{"formula": "Fe3CoPtNi", "sg": "P4mm, #99", "case": "biaxially strained by +0.5% in the (001) plane", "xc": "revPBE", "density of states within about 0.2 eV of the Fermi level [states/eV per atom]": 0.886, "spin polarisation near the Fermi level [%]": -64.38, "largest spin moment on one atom [μB]": 2.810}
{"formula": "TiN", "xc": "PBEsol", "density of states within about 0.2 eV of the Fermi level [states/eV per atom]": 0.405, "mean Fermi velocity [10⁵ m/s]": 7.284}
{"formula": "CoNiSn8", "sg": "C222", "xc": "optB86b-vdW", "density of states within about 0.2 eV of the Fermi level [states/eV per atom]": 0.542}
{"formula": "PbOS", "sg": "P4/nmm, #129", "xc": "LDA (VWN)", "density of states within about 0.2 eV of the Fermi level [states/eV per atom]": 0.769}
{"formula": "Rh", "case": "at 3 GPa", "xc": "PBE", "density of states within about 0.2 eV of the Fermi level [states/eV per atom]": 1.156, "mean Fermi velocity [10⁵ m/s]": 6.846}
{"formula": "CuInO2", "sg": "P3m1, #156", "case": "+3% [0001] uniaxial strain", "xc": "PBEsol", "density of states within about 0.2 eV of the Fermi level [states/eV per atom]": 0.439, "mean Fermi velocity [10⁵ m/s]": 1.909, "energy relative to the unstrained cell [meV/atom]": 2.411, "uniaxial stress, positive in tension [GPa]": 2.268}
{"formula": "AgAl4", "sg": "P-6m2, #187", "xc": "RPBE", "density of states within about 0.2 eV of the Fermi level [states/eV per atom]": 0.366}
{"formula": "MgCu2N2", "sg": "P-3m1, #164", "xc": "r²SCAN", "density of states within about 0.2 eV of the Fermi level [states/eV per atom]": 0.646}
{"formula": "TaWC2", "sg": "C2/m, #12", "xc": "r²SCAN", "density of states within about 0.2 eV of the Fermi level [states/eV per atom]": 0.325}
{"formula": "WTiS2Te2", "sg": "P-6m2, #187", "case": "at 6 GPa", "xc": "PBE+D3(BJ)", "density of states within about 0.2 eV of the Fermi level [states/eV per atom]": 0.464, "spin polarisation near the Fermi level [%]": 18.28, "largest spin moment on one atom [μB]": 0.291}
{"formula": "Ni2ZnGe", "sg": "Fm-3m", "xc": "PBE", "density of states within about 0.2 eV of the Fermi level [states/eV per atom]": 0.471, "mean Fermi velocity [10⁵ m/s]": 6.432}
{"formula": "Zr2CN", "sg": "R-3m, #166", "case": "biaxially strained by +2% in the (0001) plane", "xc": "LDA", "density of states within about 0.2 eV of the Fermi level [states/eV per atom]": 0.262, "mean Fermi velocity [10⁵ m/s]": 7.926}